Computed values

monoclinic AgCu<sub>2</sub>Ni (P2/m), (100) biaxial strain, ε = +2%
functional: EAM (force field)
volume: 13.6 Å³/atom

tetragonal Cu<sub>3</sub>Ti<sub>4</sub>W (P4/mmm), (100) biaxial strain, ε = -3%
functional: PBEsol
magnetic moment: 0.20 μB/atom